First-principles data

NiAuAgIn₂ (P3m1), ε = -3% along [112̄0], all other strain components zero
functional: r2SCAN
avg. NN distance rNN: 2.661 angstrom
minimum first-shell coordination distance d_min of Ni: 2.579 angstrom
maximum distance from Ni to its first-shell neighbors: 3.144 angstrom

CeIr3B (Pm-3m), -2.4% biaxial strain in the (001) plane
functional: PBEsol
remark: doubtful
density of states within about 0.2 eV of the Fermi energy: 1.610 states/eV per atom